CaIrO₃ (#182), chromium atom occupying an iridium lattice site, 1/6 substitution by r²SCAN+rVV10 → density of states N(E) averaged over approximately EF ± 0.4 eV 0.322 states/eV per atom, spin polarization around the Fermi energy -50.90 %, net magnetic moment of the simulation cell (spin only) 0.976 Bohr magnetons, maximum site-projected spin moment 1.854 Bohr magnetons
Nb₃VCr₂Co₂ (#107) by PBEsol → density of states N(E) averaged over approximately EF ± 0.4 eV 1.035 states/eV per atom, modulus of rigidity (Hill average) 56.18 GPa, Young's modulus (Voigt–Reuss–Hill average) 155.7 GPa, highest Gamma-point phonon wavenumber of the calculated cell 296.8 cm^-1, enthalpy of mixing ΔH_mix from the P4/mmm end members V₂CrCo and Nb₂CrCo 25.94 meV atom⁻¹, Poisson's ratio νH in the Hill approximation 0.386
CaLaPt₄Sn₂ (#187) by r²SCAN+SOC → density of states N(E) averaged over approximately EF ± 0.4 eV 0.483 states/eV per atom
LuNiIn₂ (#63) by HSE06 → density of states N(E) averaged over approximately EF ± 0.4 eV 0.310 states/eV per atom, highest Gamma-point phonon wavenumber of the calculated cell 200.5 cm^-1
Hf₈Zr₂C₇N (#6), middle pair by PBEsol → density of states N(E) averaged over approximately EF ± 0.4 eV 0.299 states/eV per atom
Sr₃Au₂ (#148), indium atom occupying a gold lattice site, 1/12 substitution by HSE06 → density of states N(E) averaged over approximately EF ± 0.4 eV 0.601 states/eV per atom
Ba4FeBi3O12 (Im-3m), neutral O vacancy (next to 2 Bi), 40-atom cell by r2SCAN → density of states N(E) averaged over approximately EF ± 0.4 eV 0.083 states/eV per atom, maximum site-projected spin moment 3.773 Bohr magnetons
TaSn₃S₂Se₆ (#156) by rev-vdW-DF2 → density of states N(E) averaged over approximately EF ± 0.4 eV 0.221 states/eV per atom
Pd₂Si (#157), antimony atom occupying a palladium lattice site (4-fold site), 1/18 substitution by HSE06 → density of states N(E) averaged over approximately EF ± 0.4 eV 0.204 states/eV per atom
ZrTi₂AgN (#123) by PBEsol → density of states N(E) averaged over approximately EF ± 0.4 eV 0.797 states/eV per atom
Hf₂AgS₄ (#227), gold atom occupying a silver lattice site, Au doping level: 25% by HISS → density of states N(E) averaged over approximately EF ± 0.4 eV 0.321 states/eV per atom
ZrCo₅ (#216), gold atom occupying a cobalt lattice site (16-fold site), 1/20 substitution by PBEsol → density of states N(E) averaged over approximately EF ± 0.4 eV 1.359 states/eV per atom, spin polarization around the Fermi energy -66.34 %, net magnetic moment of the simulation cell (spin only) 23.88 Bohr magnetons, maximum site-projected spin moment 1.660 Bohr magnetons
Sc₃Ta₂NbC₆ (#12) by r²SCAN+SOC → density of states N(E) averaged over approximately EF ± 0.4 eV 0.139 states/eV per atom
Ti₅Al₂C₂N (#166), neutral nitrogen vacancy, 40-atom simulation cell by PBEsol → density of states N(E) averaged over approximately EF ± 0.4 eV 0.462 states/eV per atom
Zr₃PdZn₂ (#123), neutral palladium vacancy, 24-atom simulation cell by HSE06 → density of states N(E) averaged over approximately EF ± 0.4 eV 0.635 states/eV per atom
WTiMo₂Se₈ (#44) by r2SCAN → density of states N(E) averaged over approximately EF ± 0.4 eV 0.289 states/eV per atom
VSe2 (P63/mmc), neutral Se vacancy (site 2 of 2), 36-atom cell by r²SCAN+D3(BJ) → density of states N(E) averaged over approximately EF ± 0.4 eV 0.418 states/eV per atom, spin polarization around the Fermi energy 43.84 %, net magnetic moment of the simulation cell (spin only) 14.29 Bohr magnetons, maximum site-projected spin moment 1.736 Bohr magnetons
NbPd₆Sn (#123), neutral palladium vacancy (next to 2 Nb, 8 Pd and 2 Sn), 32-atom simulation cell by PBEsol → density of states N(E) averaged over approximately EF ± 0.4 eV 0.552 states/eV per atom
Ir (#139) by rev-vdW-DF2 → density of states N(E) averaged over approximately EF ± 0.4 eV 0.979 states/eV per atom
Ta₄Nb₂C₃ (#156), phosphorus atom occupying a carbon lattice site (site 1 of 3), 1/12 substitution by PBEsol → density of states N(E) averaged over approximately EF ± 0.4 eV 0.379 states/eV per atom
L12 CrPt₃, silver atom occupying a platinum lattice site, 1/24 substitution by PBEsol → density of states N(E) averaged over approximately EF ± 0.4 eV 1.043 states/eV per atom, spin polarization around the Fermi energy 63.00 %, net magnetic moment of the simulation cell (spin only) 21.14 Bohr magnetons, maximum site-projected spin moment 2.746 Bohr magnetons
CaRh₆Ge₃Sb (#187), neutral boron interstitial defect, 33-atom simulation cell by optB88-vdW → density of states N(E) averaged over approximately EF ± 0.4 eV 0.399 states/eV per atom
SrCuGa₂Al (#119), cadmium atom occupying a gallium lattice site, 1/10 substitution by optB88-vdW → density of states N(E) averaged over approximately EF ± 0.4 eV 0.368 states/eV per atom
Sr₂CaPt₇Al₂ (#12), germanium atom occupying an aluminum lattice site, 1/6 substitution by r²SCAN+SOC → density of states N(E) averaged over approximately EF ± 0.4 eV 0.375 states/eV per atom
AgCu₂SbTe₄ (#121) by LDA → density of states N(E) averaged over approximately EF ± 0.4 eV 0.370 states/eV per atom
ScHfN₂ (#166) by r2SCAN → density of states N(E) averaged over approximately EF ± 0.4 eV 0.207 states/eV per atom
Sc2PdCu2 (P4/mbm) by AM05 → density of states N(E) averaged over approximately EF ± 0.4 eV 0.780 states/eV per atom
MoCr4Pt (F-43m) by PBEsol → density of states N(E) averaged over approximately EF ± 0.4 eV 0.936 states/eV per atom
Nb₅Te (#65) by optB86b-vdW → density of states N(E) averaged over approximately EF ± 0.4 eV 0.813 states/eV per atom
Sr₃Zn₆Ga₃Pb₂Ge (#42) by PBEsol → density of states N(E) averaged over approximately EF ± 0.4 eV 0.274 states/eV per atom, enthalpy of mixing ΔH_mix from the I4mm end members SrZn₂GaGe and SrZn₂GaPb 4.098 meV atom⁻¹
YSc₂Cu (#63) by HSE06 → density of states N(E) averaged over approximately EF ± 0.4 eV 0.692 states/eV per atom
Fe₅CoRh₂ (#139) by r2SCAN → density of states N(E) averaged over approximately EF ± 0.4 eV 0.394 states/eV per atom, spin polarization around the Fermi energy -38.13 %, modulus of rigidity (Hill average) 105.3 GPa, Young's modulus (Voigt–Reuss–Hill average) 270.0 GPa, highest Gamma-point phonon wavenumber of the calculated cell 316.5 cm^-1, maximum site-projected spin moment 3.209 Bohr magnetons